DFT results

compound & space group & method & result \\
\hline
ε-Zn(OH)₂ & - & DFT (r2SCAN) & compression modulus 44 GPa \\
intermetallic Hf₆CrRu₅ & Immm, no. 71 & DFT (r2SCAN) & Hf–Ru nearest-neighbor distance 2.79 Å; Hf–Cr nearest-neighbor distance 2.81 Å \\